Simulation summary

Within r2SCAN, NaCaAl4 (#160) is found to have a formation energy per atom of -0.2 eV/atom.
Within r2SCAN, KNa5O3 (#119) is found to have an atomic volume of 15 A^3/atom.
Within r2SCAN, La3Ge (#63) is found to have a mass density of 6.20 g/cm³ and a cohesive energy per atom of 4.46 eV/atom.
Within r²SCAN+U+rVV10, Mn2O3 (C2/m) is found to have a formation energy per atom of -1.8 eV/atom. In experiments on Mn2O3 (phase not stated), the formation enthalpy is -233 kcal/mol (298 K).